CdBe2S3 (cadmium beryllium sulfide) (space group Cc, No. 9) by DFT-r2SCAN → onset of strong absorption (10 per μm) 4.234 eV, reflectance at 589 nm 17.50 %, refractive index at 589 nm 2.438, extinction coefficient at 589 nm 0.000, refractive index at 193 nm 3.203, extinction coefficient at 193 nm 1.416
Nb6CuAsP (space group P-6, No. 174), (0001) plane strained biaxially by -1.2% by OFR2 → density of states within about 0.2 eV of the Fermi level 0.868 states/eV per atom
intermetallic WRhCoCu (space group F-43m, No. 216) by r²SCAN-L → magnetic moment 0.27 μB per atom
WNb (space group R-3m) by WC → density of states within about 0.2 eV of the Fermi level 1.179 states/eV per atom, mean Fermi velocity 4.884 10⁵ m/s
Y2Ni4AlSi3 (yttrium nickel aluminum silicide) (space group P-4m2, No. 115) by vdW-DF-C09 (remark: doubtful: it includes the strain energy of another functional's geometry) → formation energy -0.86 eV per atom
ordered Zn0.6Cd0.2Hg0.2Se0.2Te0.8 (space group Pm, No. 6), -1.5% uniaxial deformation along [010] by DFT-r2SCAN → theoretical smallest direct gap 0.295 eV
Zr3Bi2As (space group Cmcm) by HSEsol → density of states within about 0.4 eV of the Fermi level 0.391 states/eV per atom
intermetallic Ti3Mo4 (space group I4/mmm, No. 139) by DFT-HSE06 → formation energy -0.08 eV per atom
ordered AgAl0.5Ga0.5Te2 (space group Pc, No. 7) by DFT-r2SCAN → formation energy -0.39 eV per atom
NaAlS2 (sodium aluminum sulfide) (space group R3m, No. 160), fixed AgAlS2 cell by DFT-r2SCAN → theoretical smallest direct gap 3.512 eV
Li2HgSiSe3Te (space group Cc) by HLE16 → electron effective mass 0.21 electron masses
Cd2HgZnSe4 (space group Pm) by DFT-r2SCAN → electron effective mass 0.07 electron masses